isolated Co_ad on H:Si(100)-(2×1) (one Si–H bond per dimer atom) | transition-state theory on r²SCAN+rVV10 (remark: this method missed its lab check on barriers; it lies within the top layers, so is no ordinary adatom; the saddle lies beneath the surface) | jump rate per path along the easiest diffusion direction at 25 °C: 0.023 s⁻¹ | jump rate per path along the easiest diffusion direction at 100 °C: 19 s⁻¹ | jump rate per path along the easiest diffusion direction at 250 °C: 39000 s⁻¹ | jump rate per path along the easiest diffusion direction at 400 °C: 2.7e+06 s⁻¹
aqueous conversion of [Cu(C6H5N3)2(H2O)4]²⁺ (octahedral, doublet, ligand bound by 2 ring N, protonated at ring N ×2) to [Cu(C6H5N3)2(H2O)3]²⁺ (square pyramidal, doublet, ligand bound by 2 ring N, protonated at ring N ×2), balanced by liquid water; ligand, in any protonation state: benzotriazole | LC-ωPBE-D3(BJ)/SMD//B3LYP-D4 with no outer waters (remark: not checked against measurements) | standard Gibbs energy difference (products − reactants) at 25 °C: -3.3 kJ/mol
orthorhombic Sb2S3, F replacing S, Wyckoff position 4c, coordinated by 3 Sb at an average distance of 2.75 Å | r²SCAN+rVV10 with HSE06 band edges (remark: a further charge may be stable; this method missed its lab check) | most positive thermodynamically stable charge state: 1 e | lowest stable charge state: -1 e
amorphous InGaZnO4 surface carrying 6.9 × 10¹⁴ OH/cm², band of the bend of OH bonded to two Zn (one mode per cell) at the reacting site before the step O-H* + MoO2Cl2 → O-MoO2Cl* + HCl, A_cell = 1.2 nm² | GGA-PBEsol (remark: not checked against measurements; one small patch, and a learned potential made the glass) | surface-normal component of the infrared intensity per cell: 0.6 km/mol
antiferrodistortive TiSrO3, Ni replacing Ti, spin state with total moment 0 μB for defect charge 0 and 1 μB for defect charge -1 | HISS (remark: one charge is never the lowest (negative U); depends on the cell's size; may include a distortion of the host itself) | ΔQ (0/-1): 2.32 amu^½ Å | largest atom displacement on changing charge state, 0/-1: 0.23 Å
ZrBr2* → ZrBr* + Br* over the clean Al-terminated D023-ZrAl3(110) surface | RPBE//rev-vdW-DF2 (remark: this method puts whole depositions too far uphill) | reaction energy relative to isolated adsorbed species, without coadsorbate interactions: -0.03 eV
NiSi(010) (clean surface, Pnma indexing, b = shortest axis), I atom (in HfI2; bonded to Hf, and to Ni of the surface; one of 2 alike) of reacted HfI4 (split into HfI2 (on Ni and Si), I (on Ni) and I (on Si)), areal coverage of 0.89 per square nanometer | r²SCAN ΔSCF on r²SCAN+rVV10 geometries (remark: not checked against measurements; the thin slab distorts; the surface is metastable, as it has a lower form; other products may be lower) | I 3d5/2 BE shift (after adding the work function of the surface without adsorbates, reference: I attached to Hf in HfI4 vapor): -2.28 eV | I 3d5/2 BE shift, initial-state part (adsorbate-free surface WF added, reference: I bonded to Hf in gas-phase HfI4): -0.08 eV | electronic relaxation part of the work-function-corrected iodine 3d5/2 XPS shift vs. I attached to Hf in HfI4 vapour (Φ of the adsorbate-free surface added): -2.20 eV
added magnesium atom in amorphous SiOₓ at x = 1.75, averaged over the lowest-energy site in each cell | PBEsol on r²SCAN geometries (remark: not checked against measurements; the glass is a bond-switching model) | (+2/0) transition level above the valence band: 1.93 eV
gas-phase reaction SiBr2I2 + HI → SiBrI3 + HBr | ωB97X-D3(BJ) | distance between the newly bonded Si and I atoms in the first product: 2.40 Å | first-product Mayer bond order for the newly created Si–I bond: 1.23 | first product's Hirshfeld charge on silicon: 0.18 e | length of the new hydrogen–bromine bond in the second reaction product: 1.42 Å | H–Br Mayer bond order in the second product (new bond): 0.99
W vacancy near the interface of h-BN on single-layer WSe2, 3.2 Å into monolayer WSe2 from interface 2, site bonded to 6 Se | HSE06+D3(BJ) (remark: one site in one model; includes a wider rearrangement of the stack; the carrier is trapped on other atoms nearby; not converged with the cell's size; this method missed its lab check) | vertical charge transition level (-1 → -2, at the charge--1 geometry) above the valence band edge of monolayer WSe2: 1.33 eV | E_rel (q: -1 → -2, after the vertical transition): 0.11 eV | vertical charge transition level (-2 → -1, at the charge--2 geometry) above the valence band edge of monolayer WSe2: 1.14 eV | E_rel (q: -2 → -1, after the vertical transition): 0.09 eV | ΔQ (-1/-2): 2.9 amu^½ Å
Cu(hfac)2 adsorbed on Al-terminated θ-CuAl2(001) precovered with 10.9 H per nm², 1.83 nm² cell, hfac: hexafluoroacetylacetonate | RPBE//rev-vdW-DF2 (remark: the same calculation in rev-vdW-DF2 missed its lab check on clean surfaces; the surface itself rearranges; the layer rearranges into a higher form than its reference, and a lower one may exist; it may split as it lands) | chemisorption or physisorption energy (negative if bound): -1.01 eV | E_ads − E_ads(clean surface), positive if weaker: 2.27 eV
GaN(0001) partially Cl-terminated, 3 Cl to every 4 top-layer Ga, one impact of a neutral 5 eV H atom, normal incidence, aim point 0.1 Å from the highest-lying Ga, line–atom distances 1.78 Å (Cl, 1.8 Å above top) and 1.85 Å (Cl, 1.8 Å above top), 0 K slab | r²SCAN molecular dynamics (remark: not checked against measurements; one trajectory, not a mean) | number of ruptured substrate bonds in the final configuration: 0.00
amorphous SiO2 with 4.1 OH per nm², band of the rock of CH3 bonded to C (mixed with the C-C stretch of CH3 bonded to C; one mode per cell) at the reacting site before the step (O)2Hf(NEtMe)2* + H2O → (O)2Hf(NEtMe)(OH)* + HNEtMe (earlier: Hf(NEtMe)4 binds at O-H and loses NEtMe as HNEtMe, then the grafted group loses NEtMe as HNEtMe to another O-H), 1.5 nm² cell | r²SCAN+rVV10 (remark: not checked against measurements; one small patch, and a learned potential made the glass) | surface-normal component of the infrared intensity per cell: 35 km/mol
amorphous Ga-Zn oxide (Ga:Zn = 5:1), O atom (bonded to 2 Ga and 2 Zn at 1.85 to 2.13 Å), defect-free, quenched sample 6 | LAK on r²SCAN geometries (remark: such values missed their lab check; a learned potential made the glass) | NQCC C_Q for ¹⁷O: 3.48 MHz
VN (P-6m2), Pt migration by the vacancy mechanism, on V's site, paired with a vacancy of V | optB86b-vdW on r²SCAN geometries (remark: the same calculation in r2SCAN missed its lab check; a structure wasn't relaxed in its final electronic state) | E_a for diffusion at constant c_v: 2.13 eV
ferroelectric Pca2_1 HfO2(001) film sandwiched between Ti-terminated TiC(111) electrodes under short-circuit conditions, single-domain slab with 8 cation planes, rock-salt-structured TiC strained to match it, abrupt contacts, P = 0 for cubic fluorite | LDA on r²SCAN+rVV10 geometries (remark: the same calculation in r2SCAN+rVV10 missed its lab check; includes any change in the interface's bonding) | electron barrier change ΔΦ_n upon polarization switching (away from the electrode minus toward it): 0.44 eV
Si dangling bond (backed by two Si and one O) with Al in place of the Si near the interface of SiO2 on Si0.75Ge0.25(001) strained to Si, 0.8 angstroms inside the Si0.75Ge0.25 from interface 2 | HSE (remark: one site in one model) | M_tot (spin) for charge state 0: 0.00 Bohr magnetons | shortest bond length of the Al atom, to O, charge state 0: 1.685 Å | Q(Al) from IAO analysis, charge state 0: 0.76 e
tetragonal Ta4N5 (I4/m, No. 87), diffusion of interstitial Zn | r²SCAN | Bader charge of Zn in the lowest-energy configuration: 1.20 e | magnetic moment of Zn in the lowest-energy state: 0 Bohr magnetons | defect relaxation volume in the ground state: 5.4 Å^3 | minimum Zn-N distance in the ground state: 2.14 Å
non-crystalline In–Ga–Zn oxide with [In]:[Ga]:[Zn] = 2:1:3, O atom (bonded to 2 In and 2 Zn; 3.28 Å from the defect) at an O vacancy holding two H (charge +2; as one H on metal and a hydroxyl; the missing O was bonded to 3 In and 1 Zn; nearest metals In at 2.1 Å, In at 2.1 Å, Zn at 2.5 Å, In at 2.6 Å and Zn at 3.2 Å) | LAK on r²SCAN geometries (remark: such values missed their lab check; a learned potential made the glass) | NQCC C_Q for ¹⁷O: -3.19 MHz
V2N (P-31m), Au on N's site, the lowest of the inequivalent sites | PBEsol on r²SCAN geometries (remark: not checked against measurements) | Au impurity formation energy, referenced to bulk Au and N2: 8.28 eV
clean monoclinic ZrO2(-111) surface, C atom (bonded to 2 H, N and C; one of 3 alike) of intact adsorbed Zr(NEtMe)4, areal coverage of 0.75 per square nanometer | r²SCAN ΔSCF on r²SCAN+rVV10 geometries (remark: not checked against measurements) | C 1s binding energy shift relative to the C bonded to 2 H, N and C in Zr(NEtMe)4 vapor: -0.46 eV | initial-state part of the C 1s shift (relative to C bonded to 2 H, N and C in gaseous Zr(NEtMe)4): 0.67 eV | final-state (screening) part of the C 1s shift (relative to C bonded to 2 H, N and C in gaseous Zr(NEtMe)4): -1.13 eV
thermal atomic layer deposition of CoSi2 on the Co/Si-terminated (110) surface of CoSi2 by sequential exposure to Co(tmeda)Cl2 and SiH3N(CH3)2, doses: 10 Pa for 2 s then 100 Pa for 10 s, with 5 s purges, tmeda: tetramethylethylenediamine | a mean-field microkinetic model on optB88-vdW//rev-vdW-DF2 (worse than guessing on published processes) (remark: this model missed its lab check; growth from the precursor alone may be false; the model has no sink for the precursor's carbon, so any that stays limits growth; some by-products' volatility is assumed; self-limited growth, with solid C favoured; the amount may depend on the film's assumed reach) | net Co loading per cycle at T = 300 °C: 23 atoms/nm² | net Si loading per cycle at T = 300 °C: 45 atoms/nm² | net Co loading per cycle at T = 400 °C: 23 atoms/nm² | net Si loading per cycle at T = 400 °C: 46 atoms/nm²
third saddle point along the neutral hydrolysis path of the Si-O bond of SiF3-OSiH3 (cluster model for SiO2) in water, 2 further explicit waters, in pure water, associative path; at this point: H transfer | B3LYP-D4/C-PCM | internuclear distance of the scissile Si–O bond to the leaving group: 1.820 Å | magnitude of the imaginary wavenumber: 435 cm-1
the aqueous cleavage of the Si-H bond of SiH(GeH3)2-H (a cluster model of SiGe) by acid hydrolysis with H3O⁺, 3 further explicit waters, etchant at 1 mol/L, direct path with no adduct | r²SCAN-D4/SMD//B3LYP-D4 (remark: this method missed its lab check; probably too high, as the hydronium must stay beside the bond) | activation free energy at 25 °C (largest rise from the reactants or any earlier minimum): 124.5 kJ/mol | base-10 logarithm of the per-bond Eyring rate in s⁻¹ at 25 °C and an etchant concentration of 1 mol L⁻¹: -9.0